Within PBEsol+DMFT, IrRu2 in I4/mmm (on the lattice of IrPt2) is found to have a largest lasting moment of a d shell in the paramagnet of 0.133 μB, a largest instantaneous moment of a d shell of 1.619 μB and a mass enhancement of the quasiparticles of 1.169.
Within PBEsol+DMFT, FeSbO4 in Cmmm is found to have a largest lasting moment of a d shell in the paramagnet of 4.720 μB and a largest instantaneous moment of a d shell of 4.746 μB.
AlMo4 in I4/m was studied in PBEsol+DMFT, where its largest lasting moment of a d shell in the paramagnet equals 0.065 μB, its largest instantaneous moment of a d shell equals 1.746 μB and its mass enhancement of the quasiparticles equals 1.101.
TaPd in P4/mmm was studied in PBEsol+DMFT, where its largest lasting moment of a d shell in the paramagnet equals 0.020 μB, its largest instantaneous moment of a d shell equals 0.826 μB and its mass enhancement of the quasiparticles equals 1.012.
Within PBEsol+DMFT, PbCu$_{2}$O$_{3}$ in Cmmm, #65 is found to have a largest lasting moment of a d shell in the paramagnet of 0.785 μB and a largest instantaneous moment of a d shell of 0.920 μB.
Within PBEsol+DMFT, FePb in P6/mmm, #191 is found to have a largest lasting moment of a d shell in the paramagnet of 2.113 μB and a largest instantaneous moment of a d shell of 2.487 μB.
Within PBEsol+DMFT, Hf$_{2}$Ti$_{2}$P in P$\bar{3}$m1, #164 is found to have a largest lasting moment of a d shell in the paramagnet of 0.275 μB, a largest instantaneous moment of a d shell of 1.694 μB and a mass enhancement of the quasiparticles of 1.225.
Within PBEsol+DMFT, PdGe in P213 (at 15 GPa) is found to have a largest lasting moment of a d shell in the paramagnet of 0.002 μB, a largest instantaneous moment of a d shell of 0.757 μB and a mass enhancement of the quasiparticles of 1.014.
NbTiMn$_{4}$ in F$\bar{4}$3m, #216 (at the lattice parameters of HfTiMn$_{4}$) was studied in PBEsol+DMFT, where its largest lasting moment of a d shell in the paramagnet equals 0.709 μB, its largest instantaneous moment of a d shell equals 2.130 μB and its mass enhancement of the quasiparticles equals 1.665.
Within PBEsol+DMFT, Ca$_{3}$LaFe$_{4}$C$_{4}$ in I4mm, #107 (under biaxial strain of -1.5% in the (100) plane) is found to have a largest lasting moment of a d shell in the paramagnet of 0.202 μB, a largest instantaneous moment of a d shell of 1.698 μB and a mass enhancement of the quasiparticles of 1.186.
Rb$_{2}$PdF$_{3}$I in Amm2, #38 was studied in PBEsol+DMFT, where its largest lasting moment of a d shell in the paramagnet equals 0.004 μB and its largest instantaneous moment of a d shell equals 0.809 μB.
Within PBEsol+DMFT, ZrNbGe in P4/nmm, #129 is found to have a largest lasting moment of a d shell in the paramagnet of 0.066 μB, a largest instantaneous moment of a d shell of 1.714 μB and a mass enhancement of the quasiparticles of 1.055.